Computed values

crystal & symmetry & method & absorption cross section per unit volume of a small sphere in water from 400 to 700 nm [μm²/μm³] & absorption cross section per unit volume of a small sphere in water from 700 to 1350 nm [μm²/μm³] \\
\hline
Au$_2$NiRh & No. 99 & DFT (r2SCAN) & 16 & 3.2 \\
PbSe$_3$ & No. 62 & r2SCAN+rVV10 & 8.6 & 2.7 \\
AlCr$_3$ & No. 223 & DFT (r2SCAN) & 10 & 4.5 \\
Cu$_2$InMn & No. 225 & DFT (r2SCAN) & 22 & 5.2 \\
BiCuSe$_3$ & No. 12 & r2SCAN+rVV10 & 13 & 4.6 \\
Mo$_4$Nb$_2$V$_5$ & No. 2 & DFT (r2SCAN) & 11 & 3.8 \\
AuSnY & No. 186 & DFT (r2SCAN) & 11 & 2.5 \\
Y4Cu3Bi8 & P-4m2 & r2SCAN+rVV10 & 14 & 5.9 \\